Simulation summary

amorphous multicomponent oxide with In, Ga and Zn cations in a mole ratio of 1:4:1, Ga atom (bonded to 4 O; 3.89 Å from the defect) at an O vacancy holding one H (charge +1; as H on metal; the missing O was bonded to 2 Ga; nearest metals Ga at 1.8 Å, Ga at 2.4 Å, Zn at 2.7 Å, Ga at 2.9 Å and Zn at 3.0 Å)
functional: r2SCAN meta-GGA
remark: such values missed their lab check; a learned potential made the glass
quadrupole coupling C_Q of ⁷¹Ga: 9.5 MHz
field-gradient asymmetry η: 0.70

amorphous indium-gallium oxide (1:5 In:Ga), Ga atom (bonded to 5 O; 3.59 Å from the defect) at an O vacancy holding one H (charge +1; as H on metal; the missing O was bonded to 3 Ga; nearest metals Ga at 1.9 Å, Ga at 2.2 Å, Ga at 2.5 Å, Ga at 3.4 Å and Ga at 3.4 Å)
functional: HSE06 on r2SCAN geometries
remark: such values missed their lab check; a learned potential made the glass; includes a lasting rearrangement of the glass
quadrupole coupling C_Q of ⁷¹Ga: -14.9 MHz

amorphous Ga-Zn oxide (Ga:Zn = 2:1), Ga atom (bonded to 4 O at 1.81 to 1.94 Å), defect-free, quenched sample 3
functional: LAK on r2SCAN geometries
remark: such values missed their lab check; a learned potential made the glass
quadrupole coupling C_Q of ⁷¹Ga: 16.0 MHz

amorphous gallium-zinc oxide (5:1 Ga:Zn), Ga atom (bonded to 4 O; 3.90 Å from the defect) at an O vacancy holding one H (charge -1; as H on metal; the missing O was bonded to 3 Ga; nearest metals Ga at 1.8 Å, Ga at 1.8 Å, Ga at 2.5 Å, Ga at 3.4 Å and Ga at 3.7 Å)
functional: r2SCAN meta-GGA
remark: such values missed their lab check; a learned potential made the glass; metals trap two of the electrons
quadrupole coupling C_Q of ⁷¹Ga: 10.9 MHz
field-gradient asymmetry η: 0.06

Ga2O3 with an amorphous structure, Ga atom (bonded to 4 O; 3.68 Å from the defect) at an O vacancy (charge +2; the missing O was bonded to 3 Ga; nearest metals Ga at 2.3 Å, Ga at 2.3 Å, Ga at 2.5 Å, Ga at 3.1 Å and Ga at 3.1 Å)
functional: LAK on r2SCAN geometries
remark: such values missed their lab check; a learned potential made the glass
quadrupole coupling C_Q of ⁷¹Ga: -17.6 MHz

amorphous indium-gallium oxide (1:2 In:Ga), Ga atom (bonded to 4 O; 3.31 Å from the defect) at interstitial H (charge -1; as H on metal; nearest metals In at 1.8 Å, In at 1.9 Å, Ga at 2.6 Å, Ga at 3.0 Å and Ga at 3.1 Å)
functional: HSE06 on r2SCAN geometries
remark: such values missed their lab check; a learned potential made the glass; usually not the lowest form at this charge; includes a lasting rearrangement of the glass
quadrupole coupling C_Q of ⁷¹Ga: 16.0 MHz

amorphous gallium-zinc oxide (1:1 Ga:Zn), Ga atom (bonded to 5 O; to 4 O without the defect; 3.79 Å from the defect) at interstitial H (charge -1; as H on metal; nearest metals Ga at 1.5 Å, Zn at 2.1 Å, Ga at 2.7 Å, Zn at 2.9 Å and Ga at 3.1 Å)
functional: r2SCAN meta-GGA
remark: such values missed their lab check; a learned potential made the glass; usually not the lowest form at this charge
quadrupole coupling C_Q of ⁷¹Ga: -6.2 MHz
field-gradient asymmetry η: 0.37

amorphous In-Ga-Zn oxide (In:Ga:Zn = 2:3:1), Ga atom (bonded to 4 O; 2.42 Å from the defect) at an O vacancy holding two H (charge 0; as two H on metals; the missing O was bonded to 1 In and 2 Ga; nearest metals Ga at 1.8 Å, In at 2.2 Å, Ga at 2.4 Å, Ga at 3.4 Å and Ga at 3.8 Å)
functional: LAK on r2SCAN geometries
remark: such values missed their lab check; a learned potential made the glass
quadrupole coupling C_Q of ⁷¹Ga: 28.1 MHz